First-principles data

Compound & System & Method & Remark & Result \\
\hline
a-SiO$_{2}$/β-Ga$_{2}$O$_{3}$(010) & Ga atom (bonded to 6 O at 1.93 to 2.18 Å; 5.4 Å into the β-Ga2O3 from the interface) in a stack & HSE06 ΔSCF & atoms' shifts narrowly missed their lab check; one small model of the interface & shift in the gallium 2p binding energy from its average in the interior of the beta-Ga$_{2}$O$_{3}$ 0.12 eV \\
amorphous InGaZnO4 (cooled at 270 K/ps) & Ga atom (neighbours O at 1.86, 1.86, 1.87, 2.16 and 2.18 Å; nearest metal In at 3.02 Å), defect-free, quenched sample 5 & LAK ΔSCF on r2SCAN geometries & not checked against measurements; a learned potential made the glass & ΔBE(Ga 2p) relative to the Ga mean in the defect-free film 0.31 eV \\
a-Ga$_{2}$O$_{3}$ & Ga atom (neighbours O at 1.90, 1.90, 1.92 and 1.98 Å; H at 1.67 Å; nearest metal Ga at 2.74 Å; 1.67 Å from the defect) at an O vacancy holding two H (charge 0; as two H on metals; the missing O was bonded to 4 Ga; nearest metals Ga at 1.8 Å, Ga at 2.1 Å, Ga at 2.2 Å, Ga at 2.3 Å and Ga at 3.2 Å) & r2SCAN ΔSCF & not checked against measurements; a learned potential made the glass & ΔBE(Ga 2p) relative to the Ga mean in the defect-free film -0.17 eV \\
GaAs & hydrogen–hydrogen complex ($\mathrm{H_{i}}$–$\mathrm{H_{i}}$), charge 0, atom: Ga with 4 As at 2.44 to 2.49 Å, 2.3 Å from the defect & PBEsol ΔSCF on r2SCAN geometries & such values missed their lab check, which had only other elements; one k-point can split like atoms by about 0.3 eV & binding-energy shift of the Ga 2p photoemission peak from its position in the defect-free material -0.01 eV \\